formula, space group, case, theory, shortest bond length of O at the dislocation core in the -1 charge state [Å], Löwdin atomic charge of O at the dislocation core (defect charge state -1) [e], "core-centre distance of the minimum-energy site, charge -1 [Å]", "excess Voronoi volume of its most stable site in the clean dislocation core, for charge state -1 [%]"
indium phosphide, "F-43m, #216", "oxygen on the phosphorus sublattice at the P-core 90° Shockley partial dislocation, Burgers vector 1/6⟨112⟩, line along ⟨110⟩, glide plane (111), core structure: glide set, with the double-period reconstruction, one defect per 16.7 Å of line", r2SCAN, 2.11, -0.77, 0.3, -5.8